## W2Re2SSe7 [P3m1, trigonal], in the unit cell of W2Sn2SSe7
DFT (r2SCAN) results
average DOS within approximately ±0.4 eV of the Fermi level: 0.331 states/eV per atom